Calculated properties

Calculations on As substituting for Al (next to 9 Al and 3 Mn) in Mn5Al8 in R3m (1 in 16) with DFT (PBEsol) yield a substitution energy of 0.5 eV.
With DFT (r2SCAN), we obtain for W-site Mo (site 1 of 2) in Ir3Ru3W2 in No. 187 (1 out of 6) a substitution energy of 0.0 eV.
Calculations on Sb substituting for Te (6-fold site) in BaYCuTe3 in Cmcm (1 in 18) with DFT (r2SCAN) (remark: doubtful) yield a substitution energy of 1.9 eV.
With DFT (LDA), we obtain for Li-site Zn in Ag3Br4Li in No. 121 (1 out of 4) (remark: doubtful: it includes the strain energy of another functional's geometry) a substitution energy of 3.3 eV.
With DFT (PBEsol), we obtain for Ce substituting for W in W in Im-3m (1 in 32) a substitution energy of 2.5 eV.
With PET-OMat-S (machine-learned potential), we obtain for Mo-site W (14-fold site) in CrMo3 in No. 123 (1 out of 24) a substitution energy of 0.0 eV.
With SevenNet-l3i5+D3(BJ) (machine-learned potential), we obtain for O-site F in Ba2INaO6 in No. 139 (1 out of 18) a substitution energy of -1.6 eV.
Calculations on Ga-site P (6-fold site) in Ca2Ga2O5 in No. 46 (1 out of 8) with DFT (r2SCAN) yield a substitution energy of 3.1 eV.
Calculations on Au-site Ag (next to 6 Bi and 2 Cu) in Au2Bi3Cu4Sn3 in No. 156 (1 out of 6) with DFT (PBEsol) yield a substitution energy of 0.3 eV.
Calculations on Ge-site Ga (site 6 of 6) in CGe11 in No. 5 (1 out of 22) with PET-OMat-S (machine-learned potential) yield a substitution energy of -0.2 eV.
With rev-vdW-DF2, we obtain for W substituting for Ta (next to 3 Mo and 11 Ta) in Ta6Mo in R-3m (1 in 24) (remark: doubtful: it includes the strain energy of another functional's geometry) a substitution energy of 0.0 eV.
With DFT (PBEsol), we obtain for Cr substituting for Al in NbRu2Al in Fm-3m (1 in 8) a substitution energy of 2.6 eV.
With SOGGA11, we obtain for Hf-site Pb (site 1 of 2) in Hf5N6Ti in No. 155 (1 out of 20) (remark: doubtful: it includes the strain energy of another functional's geometry) a substitution energy of 7.3 eV.
Calculations on Ba substituting for K in KNaSr2Cl6 in R3 (1 in 4) with hybrid DFT (HSE06) (remark: doubtful: it includes the strain energy of another functional's geometry) yield a substitution energy of 1.1 eV.
Calculations on Sn-site Si in CCaLa2Sn in No. 10 (1 out of 6) with DFT (r2SCAN) yield a substitution energy of 1.2 eV.
With TM, we obtain for Ga-site Si in GaPSe3Te in No. 1 (1 out of 6) (remark: doubtful: it includes the strain energy of another functional's geometry) a substitution energy of 1.2 eV.